## Ca7CuPt2O12 (space group C2), H at the O position (H_O) (site 3 of 6), 1 in 24
hybrid DFT (HSE06) results
theoretical gap between the highest occupied and lowest unoccupied levels: 2.224 eV
total spin moment m_s of the cell: 1 Bohr magnetons
maximum spin magnetic moment on a single atom: 0.705 Bohr magnetons

## Ta2NiGe (space group P21/m)
hybrid DFT (HSE06) results
theoretical electronic band gap: 0.00 eV

## Nb5Si4 (space group P63/mcm), neutral B interstitial defect (B_i), 36-atom cell
DFT (r2SCAN) results
DOS near E_F (about ±0.4 eV): 0.523 states/eV per atom

## HgAl2Se2 (space group C2/m)
DFT (PBEsol) results
VRH shear modulus G: 9.66 GPa
aggregate Young's modulus Y (VRH): 24.93 GPa
Poisson's ratio (Voigt–Reuss–Hill average): 0.290
longitudinal acoustic velocity (polycrystalline average): 2.524 km s⁻¹
transverse elastic wave velocity in the polycrystal: 1.371 km s⁻¹
Debye temperature Θ_D from the average sound velocity: 152.4 K

## ordered HgS0.75Te0.25 (space group Pmn21)
Stillinger-Weber (force field) results
Debye temperature Θ_D from the average sound velocity: 182.2 K

## Ag3In7Sn2 (space group P3m1), neutral In on the Sn site (In_Sn) (next to 3 Ag, 3 In and 6 Sn), 36-atom cell
DFT (PBEsol) results
mean outward NN displacement Δr around the defect: -0.013 Å
maximum change in position of a host atom: 0.060 Å

## SnGe2Si9 (space group Cm)
hybrid DFT (HSE06) results
theoretical max. energy gap near E_F: 0.869 eV
theoretical gap between the highest occupied and lowest unoccupied levels: 0.869 eV

## Hf2TaAlC3 (space group R3m), neutral Al vacancy (V_Al), 28-atom cell
DFT (r2SCAN) results
DOS near E_F (about ±0.4 eV): 0.306 states/eV per atom

## CaYSe2 (space group P4/mmm), Pb at the Ca position (Pb_Ca), 1 in 8
rev-vdW-DF2 results
remark: doubtful: it includes the strain energy of another functional's geometry
substitution energy E_sub: 3.70 eV

## (10-10) Co2AuCuSn4 surface (space group P-3m1), 10.5 Å film
DFT (r2SCAN) results
work function: 4.40 eV

## (10-10) YAlSi surface (space group P-62m), 12.1 Å film
PET-MAD-S 1.6 (machine-learned potential) results
specific surface energy: 1.18 J/m^2

## Nb2NiAl3 (space group R-3m)
DFT (r2SCAN) results
a: 5.107 Å
unit-cell edge length c: 11.79 Å
ρ_calc: 6.089 g/cm³
avg. NN distance r_NN: 2.593 Å
mean bond length at the Ni site for 6-fold coordination: 2.456 Å

## Ge3Si3N8 (space group P-6), neutral Si interstitial, 28-atom cell
hybrid DFT (HSE06) results
theoretical max. energy gap near E_F: 3.283 eV
theoretical gap between the highest occupied and lowest unoccupied levels: 1.039 eV

## PtPd3 (space group P-6m2), Ir substituting for Pt, 1 in 9
OFR2 results
DOS near E_F (about ±0.4 eV): 1.707 states/eV per atom

## Hf6MnAs2 (space group P-62m)
MS-B86bl results
DOS near E_F (about ±0.4 eV): 0.732 states/eV per atom
spin polarization near the Fermi level: -0.40 %
maximum spin magnetic moment on a single atom: 1.385 Bohr magnetons

## (110) Mg4ScZn5 surface (space group P4/mmm), 9.2 Å film
MS-PBEl results
remark: doubtful: it includes the strain energy of another functional's geometry
specific surface energy: 0.89 J/m^2

## Ru5Pt (space group P-62m), Ir at the Ru position (Ir_Ru) (next to 3 Pt and 9 Ru), 1 in 30
DFT (PBEsol) results
DOS near E_F (about ±0.4 eV): 0.937 states/eV per atom

## CdZn6Se3Te4 (space group R3m)
r2SCAN0 results
theoretical max. energy gap near E_F: 1.950 eV
theoretical gap between the highest occupied and lowest unoccupied levels: 1.950 eV

## La5GaTe8 (space group I-4), neutral Te vacancy (V_Te) (site 1 of 2), 28-atom cell
hybrid DFT (HSE06) results
theoretical max. energy gap near E_F: 1.186 eV
theoretical gap between the highest occupied and lowest unoccupied levels: 0.000 eV

## Rb2AgRhCl6, (10-10)-oriented film, about 12 Å thick (on the ordered crystal's own axes), with Cs for the outermost Rb
DFT (PBEsol) results
E_vac − E_VBM: 4.68 eV

## KCuS (space group P63/mmc), neutral Cu vacancy (V_Cu), 24-atom cell, from the pure elements
r2SCAN+D4 results
defect formation energy: 0.06 eV

## HfZr4Zn5 (space group P4/mmm), (110) surface, 4.6 Å film
DFT (PBEsol) results
remark: doubtful: this method may have relaxed the cell to another structure than the given one
work function: 4.17 eV

## KLiS, (100)-oriented film, about 13 Å thick
HISS+SOC results
theoretical minimum direct energy gap: 3.833 eV

## ceria (CeO2) (space group Fm-3m), W substituting for Ce, 1 in 16
DFT (r2SCAN) results
total spin moment m_s of the cell: 2 Bohr magnetons
maximum spin magnetic moment on a single atom: 0.689 Bohr magnetons

## BaLaCuS3 (space group Pnma), Pb at the Cu position (Pb_Cu), 1 in 8
hybrid DFT (HSE06) results
remark: doubtful: the cell isn't fully relaxed
theoretical max. energy gap near E_F: 1.366 eV
theoretical gap between the highest occupied and lowest unoccupied levels: 0.000 eV

## LiNbIrAl (space group F-43m)
DFT (PBEsol) results
lowest optical phonon frequency at Γ (imaginary shown as negative): 197.4 cm^-1

## Sc2Ni3Sn2 (space group R3m), neutral Ni vacancy (V_Ni) (8-fold site), 28-atom cell, from the pure elements
MACE-MPA-0 (machine-learned potential) results
remark: doubtful: a label or description may not fit the structure that was computed
defect formation energy: 1.00 eV

## B2 IrAl (space group Pm-3m), Mg substituting for Al, 1 in 16
OFR2 results
DOS near E_F (about ±0.4 eV): 0.226 states/eV per atom

## Pt2CuGa (space group P4/mmm), Au at the Pt position (Au_Pt), 25% Au
r2SCAN+SOC results
DOS near E_F (about ±0.4 eV): 0.249 states/eV per atom

## Sr3Ru4Sn4 (space group I-43m), Pb substituting for Sn, 25% Pb
DFT-LDA results
DOS near E_F (about ±0.4 eV): 0.691 states/eV per atom

## Y3FeAl3Sn2 (space group P-62m), neutral Al vacancy (V_Al), 27-atom cell
DFT (r2SCAN) results
mean outward NN displacement Δr around the defect: 0.009 Å
maximum change in position of a host atom: 0.188 Å

## (110) MgLaSi2 surface (space group I41/amd), 7.6 Å film
DFT (r2SCAN) results
remark: doubtful
DOS near E_F (about ±0.2 eV): 0.336 states/eV per atom